DFT results

The (111) face of Au₂HfIn intermetallic (Fm3̄m) (In termination above Au) was studied in r2SCAN, where its work function equals 4.40 eV. Within r2SCAN, the (111) face of nickel zinc germanide Ni₂ZnGe (Fm3̄m) (Zn termination above Ni) is found to have a work function of 4.20 eV. Within r2SCAN, the Sc₄SeS₂ (101̄1) surface (R3̄m) (Sc termination above S and Sc) is found to have a work function of 2.76 eV. Within r2SCAN+rVV10, the La₂PS (001) surface (P4/mmm) (LaP termination above LaS) is found to have a work function of 2.87 eV.